With r2SCAN+U, we obtain for NaCr2RhO8 [C2/m] a density ρ of 3.75 g/cm^3 and an energy relative to competing phases of 13 meV per atom.
With r2SCAN, we obtain for Cu21OTe16 [Pm] a density ρ of 7.09 g/cm^3, an energy relative to competing phases of 59 meV per atom, an atomization energy per atom of 3.25 eV/atom and a Fermi-level density of states of 0.48 per eV per atom.
With HSE06, we obtain for rhombohedral Al5Ga3O12 [R-3] (ISPIN = 1) a calculated band gap of 6.0 eV.
Calculations on ScHf3N4 [Cmmm] with r2SCAN yield a density ρ of 11.48 g/cm^3, an energy relative to competing phases of 8 meV per atom, an atomization energy per atom of 7.29 eV/atom and a Fermi-level density of states of 0.27 per eV per atom.
With r2SCAN+rVV10, we obtain for tetragonal As2Si2Zn [I4_1/amd] a density ρ of 4.28 g/cm^3, an energy relative to competing phases of 48 meV per atom, an atomization energy per atom of 3.65 eV/atom and a Fermi-level density of states of 0.01 per eV per atom.
Calculations on a (114) slab of tetragonal Al4Pd3Pt [I4/mmm] with r2SCAN yield a work function of 4.8 eV.
Calculations on a (111) slab of cubic AlNb6Sn [Pm-3] with PBEsol yield a work function of 3.9 eV.
Calculations on Zn6Mn5Ge3N14 [P1] with r2SCAN (remark: the magnetic order is undecided) yield a largest atom-resolved magnetic moment of 3.68 μ_B and a μ_0M_s of 0.00 T.